Simulation summary

[MACE-MPA-0+D3(BJ) (machine-learned potential)] Ba2SiO4 (P21/m, No. 11), (100)-plane biaxial strain: -3.6%, cell clamped out of plane: strain energy E_s = 21.02 meV/atom, mean in-plane stress σ_∥ (positive = tensile) = -5.799 GPa
[PET-OMat-S (machine-learned potential)] Nb2TaMo6 (C2/m, No. 12), [100] axis strained uniaxially by -1.5%: strain energy E_s = 2.313 meV/atom, σ (uniaxial, tension positive) = -3.060 GPa
[r2SCAN+D3(BJ)] Sb2AsS2 (C2/m, No. 12), under biaxial strain of +0.75% in the (001) plane: strain energy E_s = 0.644 meV/atom, mean in-plane stress σ_∥ (positive = tensile) = 0.563 GPa
[r2SCAN] Ti4Ru6Bi2SbAs (Cm, No. 8), under biaxial strain of -2% in the (001) plane: strain energy E_s = 14.02 meV/atom, mean in-plane stress σ_∥ (positive = tensile) = -6.539 GPa
[PBEsol] InMn2Rh3 (P4/mmm, No. 123), [001] axis strained uniaxially by +1.6%: strain energy E_s = 1.803 meV/atom, σ (uniaxial, tension positive) = 2.290 GPa
[MEAM (force field)] V2Pd3 (I4/mmm, No. 139), [110] axis strained uniaxially by +3%: strain energy E_s = 4.169 meV/atom, σ (uniaxial, tension positive) = 3.080 GPa
[MACE-MPA-0 (machine-learned potential)] Cu12Ga3Ge (Fmm2, No. 42), under biaxial strain of +0.5% in the (100) plane: strain energy E_s = 0.410 meV/atom, mean in-plane stress σ_∥ (positive = tensile) = 1.024 GPa
[HSE06] TiRuSi (Pnma, No. 62), under biaxial strain of -3% in the (001) plane: strain energy E_s = 16.79 meV/atom, mean in-plane stress σ_∥ (positive = tensile) = -6.768 GPa
[PET-OMAD-S (machine-learned potential)] Ti4CN3 (Cmmm, No. 65), [010] axis strained uniaxially by -1.6%: strain energy E_s = 4.291 meV/atom, σ (uniaxial, tension positive) = -9.411 GPa
[PET-OMAD-S (machine-learned potential)] YLuH2O2S2 (Pm, No. 6), under biaxial strain of +2.4% in the (001) plane: strain energy E_s = 5.857 meV/atom, mean in-plane stress σ_∥ (positive = tensile) = 2.604 GPa
[PET-MAD-S 1.6 (machine-learned potential)] γ-TeO2, [001] axis strained uniaxially by +2%: strain energy E_s = 0.710 meV/atom, σ (uniaxial, tension positive) = 0.723 GPa
[EAM (force field)] Fe5Co2Ni (Cmm2, No. 35), [100] axis strained uniaxially by +2%: strain energy E_s = 1.073 meV/atom, σ (uniaxial, tension positive) = 1.519 GPa
[PET-MAD-S 1.6 (machine-learned potential)] TiRh2Al5 (Cm), -0.8% uniaxial strain along [001]: strain energy E_s = -0.069 meV/atom, σ (uniaxial, tension positive) = -1.450 GPa
[r2SCAN] In2Ga3Al3As8 (P3m1, No. 156), (10-10)-plane biaxial strain: -2.4%, cell clamped out of plane (remark: doubtful: two programs disagree under PBEsol): strain energy E_s = 15.94 meV/atom
[PET-OMat-S (machine-learned potential)] NiIrCu6 (P4/mmm, No. 123), under biaxial strain of +2% in the (001) plane: strain energy E_s = 1.899 meV/atom, mean in-plane stress σ_∥ (positive = tensile) = 0.952 GPa
[LDA] beta-Li3PO4, -3% [100] uniaxial strain, lateral dimensions fixed: strain energy E_s = 3.817 meV/atom, σ (uniaxial, tension positive) = -4.610 GPa